C9H6O4 [P2_1/c, no. 14] was studied in r²SCAN+rVV10, where its volume per atom equals 9.1 Å^3/atom. Ba2YB18 [P4/mmm, no. 123] was studied in DFT-r2SCAN, where its volume per atom equals 10.6 Å^3/atom. Within DFT-r2SCAN, Ni9Si4B2 [I-42m, no. 121] is found to have a volume per atom of 10.1 Å^3/atom. Within DFT-r2SCAN, TaPt12Sn3 [P4/mmm] is found to have a volume per atom of 16.2 Å^3/atom.